Mg<sub>4</sub>ZnHg<sub>3</sub>Se<sub>2</sub>Te<sub>6</sub> in #8; DFT (PBE); m<sub>e</sub>*: 0.08 m0
Al2GaInP4(010) surface in Cm, 4.0 Å thick layer; DFT (PBE); ionization potential: 5.78 eV
rock salt SrTe in #225; DFT (PBEsol); static relative permittivity: 11.5
ordered W<sub>0.5</sub>Mo<sub>0.5</sub>Si<sub>2</sub> in #12; PET-OMAD-S (machine-learned potential); atomic volume: 13.3 A^3/atom
γ-CuI in F-43m, (110) surface, 10.6 Å film; DFT (PBEsol); ionization potential: 4.63 eV; vs measured: CuI (F-43m): ionisation energy 5.2 eV
K-Hg compound KHg<sub>2</sub>, (110) thin film, ca. 9 Å thick, outermost mercury exchanged for zinc; DFT (PBEsol) (remark: doubtful); electronic density of states near the Fermi level (within about 0.2 eV): 0.390 states/eV per atom
Sn3SSeTe in #156, (11-20) facet, 4.2 Å thick layer; DFT (r2SCAN); surface energy: 0.13 J/m^2
alpha-CaF<sub>2</sub>, neutral Ca<sub>i</sub>, 24-atom supercell, F-rich conditions; DFT (PBE); formation energy E<sub>f</sub>: 16.32 eV
Au-Sn compound AuSn<sub>4</sub>, (001) thin film, ca. 10 Å thick, outermost tin exchanged for palladium; DFT (PBEsol); average nearest-neighbor distance ⟨d<sub>NN</sub>⟩: 2.619 Å; height difference Δz between the highest and lowest atoms: 7.061 Å; shortest interatomic distance between a substituted site and the remainder of the film: 2.522 Å
Fe(001) surface in #225, d<sub>slab</sub> = 15.3 Å; DFT (r2SCAN) (remark: doubtful); electronic density of states near the Fermi level (within about 0.2 eV): 1.786 states/eV per atom
ordered AlAs<sub>0.5</sub>Sb<sub>0.5</sub>(11-20) surface in #160, d<sub>slab</sub> = 10.6 Å; hybrid DFT (HSE06); ionization potential: 5.41 eV
alpha-MnAs in #194; DFT (r2SCAN); net magnetic moment μ: 1.70 μB per atom; vs measured: saturation moment per atom 1.7 μB (NiAs type)
TiZrO4 in P-421m, (100) surface, 4.8 Å film; rigid-ion Morse (force field); surface energy: 2.11 J/m^2
ScInAl<sub>2</sub>O<sub>6</sub> (scandium indium aluminum oxide) in #146, Sn<sub>Al</sub> (site 1 of 2), 1 out of 8; DFT (PBEsol) (remark: doubtful); net spin magnetization integrated over the cell: 0.015 Bohr magnetons; maximum local spin moment: 0.000 Bohr magnetons
K4PtNiH4 in P4/mmm, neutral K vacancy (5-fold site), 30-atom cell, from the pure elements; MACE-MPA-0 (machine-learned potential); formation energy E<sub>f</sub>: 0.63 eV
WS3 in P4/ncc; rev-vdW-DF2; atomic volume: 24.2 A^3/atom
zinc-blende GaSb in F-43m, (110) surface, 8.8 Å film; DFT (PBE); electron affinity: 4.02 eV; vs measured: electron affinity 4.06 eV (single crystal, (110) face, photoelectric threshold minus gap)
ordered Mg<sub>0.75</sub>Zn<sub>0.25</sub>O in #221, Cu<sub>Zn</sub>, 1 out of 4; hybrid DFT (HSE06); theoretical largest gap near E<sub>F</sub>: 1.974 eV; theoretical HOMO-LUMO gap: 0.666 eV
AlN (aluminum nitride), neutral V<sub>N</sub>, 48-atom supercell; DFT (PBEsol); net spin magnetization integrated over the cell: 0.999 Bohr magnetons; maximum local spin moment: 0.086 Bohr magnetons
GeSi<sub>5</sub>C<sub>6</sub> in #156, neutral V<sub>Si</sub> (site 3 of 5), 48-atom supercell; B3LYP; theoretical HOMO-LUMO gap: 1.358 eV
NbMoSi4 in Cmmm, (100) surface, 4.6 Å film; DFT (PBE); average nearest-neighbor distance ⟨d<sub>NN</sub>⟩: 2.519 Å; slab thickness between the outermost nuclei: 2.653 Å; smallest interatomic separation: 2.478 Å
RuNiGe<sub>2</sub> (ruthenium nickel germanide) in #4, (100) facet, d<sub>slab</sub> = 14.1 Å; DFT (PBE); surface energy: 1.40 J/m^2
NiCuAl in P3m1, (11-20) surface, 4.0 Å film; DFT (PBE); work function: 4.48 eV
ordered Sn<sub>0.25</sub>Ge<sub>0.75</sub>(11-20) surface in #156, slab thickness 8.3 Å, H-passivated; DFT (PBEsol); surface formation energy with respect to the bulk and H<sub>2</sub> molecules: 0.347 J/m^2
Fe-Co-Pd compound Fe<sub>2</sub>CoPd in #123; SevenNet-l3i5 (machine-learned potential) (remark: doubtful: it relaxed to a cell whose proportions differ from the given one's by over 8%); compression modulus: 148 GPa
YMnAs<sub>2</sub> (yttrium manganese arsenide) in #129, (100) facet, d<sub>slab</sub> = 7.7 Å; DFT (PBEsol); net magnetic moment μ: 0.55 μB per atom
Ti-Ta-Al compound TiTa<sub>2</sub>Al<sub>9</sub> in #12; DFT (r2SCAN); formation energy: -0.40 eV atom⁻¹
Sc<sub>2</sub>TiSiO<sub>7</sub> in #8; DFT (r2SCAN) (remark: doubtful); hole conductivity effective mass (directional harmonic mean): 5.131 m0
SrCuNiAs<sub>2</sub> (strontium copper nickel arsenide) in #119, (100) facet, d<sub>slab</sub> = 4.1 Å; DFT-LDA; theoretical E<sub>g</sub>: 0.00 eV
GeCSi<sub>6</sub> in #146; DFT (r2SCAN); electronic density of states near the Fermi level (within about 0.4 eV): 0.120 states/eV per atom
MoGeC<sub>2</sub>(11-20) surface in #156, d<sub>slab</sub> = 8.0 Å; DFT (PBEsol); average nearest-neighbor distance ⟨d<sub>NN</sub>⟩: 1.937 Å; slab thickness between the outermost nuclei: 6.845 Å; smallest interatomic separation: 1.881 Å
Hf6CN5 in P-3m1; DFT (PBEsol); electronic density of states near the Fermi level (within about 0.4 eV): 0.260 states/eV per atom